Simulation summary

Formula; Symmetry; Method; Energy of formation [eV per atom]; lab value
Ag2PbSe2; P-3m1, #164; rev-vdW-DF2; -0.2; -
Nb3N2; R-3c, #167; r2SCAN+rVV10; -1.2; -
LaGdAl4; F-43m; DFT (r2SCAN); -0.5; -
PtAg24Sn7; Imm2, #44; DFT (r2SCAN); 0.0; -
AlSnO(BO3); Pnma, #62; hybrid DFT (HSE06); -2.4; -
BiSc3Te2; Immm, #71; DFT (PBEsol); -1.0; -
SrAl2Te4; P4/nbm, #125; DFT (r2SCAN); -1.0; -
Mg2Hg3Se5; I-4m2, #119; DFT (r2SCAN); -0.7; -
PrCu2Al; Cmcm, #63; DFT (r2SCAN); -0.3; -
Mn2TeO6; P42/mnm; hybrid DFT (HSE06); -1.5; -
Tl2SiS3; P-1, #2; r2SCAN+rVV10; -0.7; -
ScCoSi; P4/nmm; DFT (r2SCAN); -0.7; -
Ba3Ga2N4; Pnna, #52; DFT (r2SCAN); -0.7; -
K3Sc(PO4)2; P-3m1; r2SCAN+rVV10; -2.8; -
CrTi2O6; P-1, #2; r2SCAN+U; -2.8; -
CuAlSnS4; Imma; r2SCAN+rVV10; -0.8; -
Ba5Ru2O10; P6_3/mmc, #194; DFT (r2SCAN); -2.3; -
K2CaWO2(PO4)2; C2, #5; DFT (r2SCAN); -2.6; -
Hf2Rh5Ga; Pbam, #55; DFT (r2SCAN); -1.0; -
Ir2BeAl; Fm-3m, #225; DFT (r2SCAN); -0.8; -
1T-ZrS2; P-3m1; rev-vdW-DF2; -1.6; formation enthalpy -135.3 kcal/mol, or -1.956 eV/atom (298 K)
Na2HfCl6; R-3, #148; HSE06+D3; -2.1; Na2HfCl6 (phase not stated): formation enthalpy -1857 kJ/mol (298 K)
TiMoN2; P-6m2, #187; DFT (r2SCAN); -1.1; -
NbSeCl3; P2/c, #13; r2SCAN+rVV10; -1.4; -
BaIn2F8; C2/m; DFT (r2SCAN); -3.2; -
Sc2Mo; P4/nmm, #129; DFT (r2SCAN); 0.0; -
Cu2MnSe4; Imma; DFT (r2SCAN); -0.4; -
Y7Cu16FeO32; C2, #5; r2SCAN+U; -1.8; -
K2GeTeO6; R3, #146; hybrid DFT (HSE06); -1.5; -
K3NdAs2S8; C2/c, #15; r2SCAN+rVV10; -1.1; -
Fe3Ni4; I4/mmm, #139; DFT (r2SCAN); -0.1; -
SrYGa3O7; Cmm2, #35; DFT (r2SCAN); -2.7; -